DFT results

compound  system  functional  remark  solute segregation energy, referenced to a substitutional site in bulk Au (negative values favour segregation) [eV]
Bi impurity at the Σ5 (310)[001] symmetric tilt grain boundary in face-centered cubic Au  substitutional at the most open Au site, one solute per 0.54 nm²  r2SCAN  this method missed its lab check  -0.90